Relaxed structures from a DFT study of Ti substituting for Ni at the (101) twin boundary in MnP-type NiSi

They can include metastable forms and reference structures, such as a clean host or a free molecule. Learned potentials proposed many of the starting structures, and made any amorphous part.

A bicrystal and its third vector (Ni111Si112Ti), relaxed in r2SCAN:
224
Lattice="6.6893 7.5588 0.0063 -6.6893 7.5588 -0.0067 0.026 -0.0008 26.7254" pbc="T T T"
Si -4.182 5.134 0.204
Si 2.509 5.132 0.209
Si -0.839 4.467 0.294
Ni -2.245 6.389 0.338
Ni 0.57 6.387 0.343
Ni 4.446 6.388 0.346
Si -0.836 12.025 0.291
Ni 0.57 13.949 0.345
Ni -2.64 4.14 1.694
Ni 0.963 4.141 1.697
Ni -2.634 11.698 1.692
Ni 0.963 11.698 1.699
Si 0.84 1.824 1.821
Ni -4.185 7.776 1.768
Ni 2.51 7.776 1.776
Si -2.515 9.38 1.814
Si 0.841 9.38 1.82
Si 4.175 9.382 1.82
Ni -0.837 7.817 1.901
Ni 5.853 7.82 1.908
Si -2.51 6.308 2.578
Si 0.832 6.307 2.583
Si 4.187 6.305 2.585
Si 0.831 13.863 2.584
Si -0.837 4.373 3.185
Si -0.835 11.928 3.189
Si 2.51 4.405 3.312
Si 2.504 11.962 3.319
Si -4.182 8.861 3.822
Si 2.509 8.864 3.827
Si -0.836 1.306 3.877
Si -0.84 8.86 3.877
Ni -2.504 2.871 4.019
Ni 0.832 2.87 4.02
Ni -2.505 10.423 4.019
Ni 0.828 10.423 4.025
Ni -4.185 6.609 4.131
Ni -0.839 6.574 4.131
Ni 2.51 6.611 4.132
Ni -0.833 14.134 4.134
Ni -5.849 8.211 5.445
Ni 4.179 8.219 5.449
Ni -0.834 4.37 5.491
Ni 2.508 4.364 5.538
Ni -2.514 8.208 5.453
Ni 0.838 8.212 5.453
Ni -0.837 11.923 5.497
Ni 2.505 11.927 5.549
Si -2.508 5.944 5.68
Si 0.835 5.953 5.688
Si 4.182 5.951 5.68
Si 0.833 13.513 5.704
Si -2.506 2.862 6.289
Si 0.838 2.856 6.286
Si -2.503 10.411 6.285
Si 0.826 10.414 6.292
Si -4.19 8.48 7.02
Si -0.833 8.477 7.024
Si 2.508 8.492 7.014
Si 5.858 8.487 7.021
Si -0.822 5.397 7.631
Si 2.522 5.394 7.648
Si -0.84 12.946 7.63
Si -4.207 5.398 7.669
Ni -5.868 6.977 7.828
Ni -2.514 6.974 7.784
Ni 0.85 6.984 7.816
Ni 4.187 6.983 7.785
Ni -0.823 3.133 7.851
Ni 2.516 3.132 7.859
Ni -0.839 10.685 7.863
Ni 2.492 10.699 7.865
Ni 4.204 4.748 9.2
Ni -2.5 4.762 9.171
Ni 0.859 4.784 9.194
Ni 0.773 12.339 9.245
Ni -4.2 8.46 9.281
Ni -0.832 8.487 9.296
Ni 2.515 8.476 9.278
Ni 5.87 8.47 9.296
Si 0.849 2.493 9.435
Si 4.2 10.048 9.42
Si -2.526 10.033 9.463
Si 0.824 10.052 9.461
Si 4.194 6.938 10.018
Si -2.501 6.959 10.02
Si -5.869 6.973 10.139
Si 0.843 6.997 10.108
Si -4.187 5.057 10.739
Si -0.81 5.085 10.729
Si 2.517 5.091 10.78
Si -0.863 12.584 10.917
Ni 0.84 3.544 11.42
Ni -2.475 3.601 11.416
Si 2.568 9.564 11.375
Si -0.833 1.999 11.461
Si -4.204 9.5 11.485
Si -0.846 9.567 11.512
Ni -2.582 11.129 11.468
Ni 0.873 11.098 11.478
Ni -4.073 7.212 11.619
Ni -0.913 7.24 11.617
Ni 2.617 7.254 11.633
Ni 5.738 7.257 11.645
Ni -0.654 4.946 12.997
Ni -4.251 4.956 13.003
Ni 2.204 4.968 13.02
Si -5.816 6.895 13.042
Si 0.829 6.864 13.085
Si -2.467 6.507 13.161
Si 4.089 8.003 13.196
Ti 4.644 5.4 13.307
Ni 2.036 8.91 13.548
Si -2.491 10.16 13.497
Si 0.908 3.095 13.63
Si -2.459 3.159 13.57
Ni -0.556 1.215 13.696
Ni -4.355 8.746 13.703
Ni -0.63 8.777 13.694
Si 0.735 10.89 13.685
Ni -0.808 3.463 15.102
Ni 2.718 3.488 15.07
Ni -0.997 11.019 15.092
Ni 2.554 11.018 15.087
Si -4.149 5.758 15.184
Si -0.806 5.764 15.186
Si 2.586 5.818 15.18
Ni -2.478 7.361 15.216
Ni 4.387 7.244 15.279
Ni -5.835 7.293 15.263
Ni 0.845 7.357 15.265
Si -0.703 13.215 15.466
Si 2.576 8.783 15.814
Si -4.141 8.839 15.944
Si -0.763 1.318 15.979
Si -0.805 8.849 15.968
Si -2.48 3.172 16.625
Si 0.933 3.215 16.603
Si 0.843 10.747 16.605
Si -2.492 10.73 16.751
Si -2.46 6.257 17.229
Si 0.882 6.281 17.236
Si 4.24 6.244 17.339
Si 0.903 13.823 17.319
Ni -4.126 4.693 17.41
Ni -0.782 4.707 17.399
Ni 2.536 4.718 17.433
Ni -2.478 8.517 17.527
Ni 4.199 8.525 17.481
Ni -5.786 8.55 17.517
Ni 0.912 8.555 17.5
Ni -0.77 12.225 17.519
Ni -0.786 6.909 18.838
Ni -2.462 3.199 18.888
Ni 0.886 3.203 18.902
Ni -4.121 6.91 18.851
Ni 2.543 6.914 18.857
Ni 5.915 6.917 18.904
Ni 0.89 10.752 18.906
Si -0.793 1.614 19.049
Ni -2.459 10.763 18.964
Si -4.131 9.178 19.084
Si -0.777 9.163 19.067
Si 2.558 9.178 19.06
Si -4.124 4.704 19.68
Si -0.788 4.701 19.672
Si 2.544 4.714 19.704
Si -0.774 12.258 19.759
Si -5.792 6.634 20.442
Si -2.449 6.634 20.423
Si 0.873 6.639 20.43
Si 4.227 6.636 20.435
Si 0.885 2.173 21.03
Si 0.887 9.729 21.031
Si 4.233 9.729 21.017
Si -2.457 9.722 21.053
Ni -4.13 8.141 21.183
Ni -0.785 8.145 21.217
Ni 2.56 8.144 21.175
Ni 5.905 8.151 21.217
Ni -2.457 4.43 21.255
Ni 0.878 4.433 21.265
Ni -2.477 11.991 21.278
Ni 0.916 11.988 21.283
Ni -0.792 2.791 22.573
Ni -4.137 10.391 22.59
Ni -0.779 10.356 22.582
Ni 2.566 10.388 22.588
Ni -5.801 6.644 22.705
Ni -2.451 6.649 22.691
Ni 0.876 6.646 22.698
Ni 4.233 6.641 22.702
Si -0.79 5.08 22.833
Si -0.782 12.643 22.837
Si -4.119 5.081 22.896
Si 2.549 5.082 22.901
Si -4.131 8.186 23.41
Si 2.56 8.181 23.404
Si 5.9 8.145 23.525
Si -0.782 8.152 23.524
Si 0.876 2.523 24.139
Si -2.455 10.089 24.134
Si 0.891 10.085 24.14
Si 4.235 10.08 24.141
Ni -0.787 4.038 24.809
Ni -0.782 11.594 24.81
Si -2.46 5.604 24.898
Si 0.89 5.602 24.903
Si 4.225 5.596 24.907
Si 0.895 13.158 24.908
Ni 2.553 3.994 24.951
Ni -5.681 7.919 25.02
Ni -2.58 7.922 25.019
Ni 1.018 7.919 25.025
Ni 4.101 7.915 25.026
Ni 2.565 11.554 24.951
Ni -2.193 2.609 26.374
Ni 0.619 2.606 26.38
Si -0.782 8.246 26.42
Si 5.9 8.244 26.425
Ni -2.193 10.165 26.374
Ni 0.627 10.166 26.38
Si -4.131 8.911 26.506
Si 2.561 8.911 26.516
